Simulation summary

Formula & Case & Functional & Remark & Al 2p3/2 binding energy shift relative to the substrate peak [eV] \\
\hline
amorphous Al2O3 surface at a coverage of 7.2 OH per nm² & surface Al atom (bonded to 4 O, and to C of the adsorbate; 1.4 Å below the adsorbate-free surface's top heavy atom) beside reacted C2H2 (turned into C2H3O (with OH from the slab, on Al)), coverage 0.90 per nm² & PBEsol ΔSCF on r2SCAN+rVV10 geometries & one small patch, and a learned potential made the glass; the surface is metastable, as it has a lower form; other products may be lower & -0.06 \\